Computed values

Q: What does RPBE on rescaled rev-vdW-DF2 geometries give for inward diffusion of O at the Si-terminated ZrSi2(021) surface (axes c < a < b, the most weakly bound atom of an adsorbed layer of 9.8 O atoms/nm² (6 per cell), with the others left on the surface, from its most stable site up to 2.58 Å deep to that 2.58 to 5.16 Å deep) (remark: not checked against measurements; metastable, as a structure with a displaced host atom lies lower)?
A: The overall classical barrier height (ZPE excluded) is 2.45 eV.